Calculated properties

CaNi3Al2 [P6/mmm], Sr substituting for Ca, 1 in 6 | GGA-PBEsol | substitution energy 0.48 eV
orthorhombic ordered ZnS0.5Se0.5 [Pmc21, No. 26], substitutional aluminum impurity at the zinc site (site 3 of 4), sublattice concentration 1/16 | PET-OMat-S (machine-learned potential) | substitution energy 0.25 eV
rhombohedral germanium monotelluride, substitutional beryllium impurity at the germanium site, sublattice concentration 1/16 | vdW-DF2 (remark: doubtful: it includes the strain energy of another functional's geometry) | substitution energy -0.14 eV
Pt4GaSi [P4/mmm], Cu substituting for Ga, 1 in 4 | r2SCAN meta-GGA | substitution energy 1.80 eV
orthorhombic ordered SrPt2Ga0.5Al1.5 [C222, No. 21], substitutional lanthanum impurity at the strontium site, sublattice concentration 1/6 | SevenNet-l3i5 (machine-learned potential) | substitution energy -0.65 eV
orthorhombic MgP2 [Pna21, No. 33], substitutional tellurium impurity at the phosphorus site (site 2 of 2), sublattice concentration 1/16 | PET-MAD-S 1.6 (machine-learned potential) | substitution energy 0.89 eV
TaSi2 [P3112], Sb substituting for Ta, 1 in 9 | GGA-PBEsol | substitution energy 5.40 eV
cadmium(II) bromide, substitutional zinc impurity at the cadmium site in a sheet, sublattice concentration 1/12 | SG4 | substitution energy 0.20 eV
cubic tungsten dinitride [Fd-3m, No. 227], substitutional tantalum impurity at the tungsten site, sublattice concentration 1/8 | PET-OMat-S (machine-learned potential) | substitution energy -0.52 eV
cubic GaRh7 [Fm-3m, No. 225], substitutional cadmium impurity at the gallium site, sublattice concentration 1/4 | GGA-PBEsol | substitution energy 1.58 eV
In4Te2SeS [R3m], P substituting for Te (site 2 of 2), 1 in 8 | PET-MAD-S 1.6+D3(BJ) (machine-learned potential) | substitution energy 1.05 eV
Hf2TaAu [P4/mmm], Mn substituting for Ta, 1 in 8 | r2SCAN meta-GGA (remark: doubtful: a missing or small moment may come from starting with too little spin, or none) | substitution energy 0.32 eV
CaSnF6 [Fm-3m], In substituting for Sn, 1 in 4 | GGA-PBEsol | substitution energy 3.92 eV
K5PdO2I [P4/mmm], Sr substituting for K (14-fold site), 1 in 20 | DFT-LDA (remark: doubtful: it includes the strain energy of another functional's geometry) | substitution energy -0.57 eV
InSb-IV [Cmcm], Ni substituting for In (site 1 of 2), 1 in 12 | HSE06 hybrid DFT | substitution energy 0.74 eV
orthorhombic ZnCa2SrN [Pmmm, No. 47], substitutional barium impurity at the strontium site, sublattice concentration 1/6 | SOGGA (remark: doubtful: it includes the strain energy of another functional's geometry) | substitution energy 0.31 eV
hexagonal SnAl5Sr5 [P-6m2, No. 187], substitutional lead impurity at the aluminum site (3-fold site), sublattice concentration 1/20 | OFR2 (remark: doubtful: it includes the strain energy of another functional's geometry) | substitution energy -0.40 eV
tetragonal Ni8Co [I4/mmm, No. 139], substitutional platinum impurity at the nickel site (next to 1 Co and 11 Ni), sublattice concentration 1/24 | PET-OMat-S (machine-learned potential) | substitution energy -0.19 eV
trigonal Al3Pt2Y [P-3m1, No. 164], substitutional tin impurity at the aluminum site, sublattice concentration 1/27 | HSE06 hybrid DFT (remark: doubtful: it includes the strain energy of another functional's geometry) | substitution energy 1.04 eV
skutterudite iridium triarsenide, substitutional phosphorus impurity at the arsenic site, sublattice concentration 1/24 | SCAN+rVV10 (remark: doubtful: it includes the strain energy of another functional's geometry) | substitution energy -0.17 eV
L12 TiPt3 [Pm-3m], Zr substituting for Ti, 1 in 8 | MACE-MPA-0 (machine-learned potential) | substitution energy -0.50 eV
rhombohedral In7P6As [R3m, No. 160], substitutional lead impurity at the indium site (site 2 of 7), sublattice concentration 1/21 | N12 (remark: doubtful: it includes the strain energy of another functional's geometry) | substitution energy 1.45 eV
Cr3Si [Pm-3n], Cd substituting for Cr, 1 in 24 | r2SCAN meta-GGA | substitution energy 3.96 eV
orthorhombic Ga3ZnY4 [Pmm2, No. 25], substitutional silicon impurity at the gallium site (site 3 of 3), sublattice concentration 1/12 | HSE06 hybrid DFT | substitution energy -0.39 eV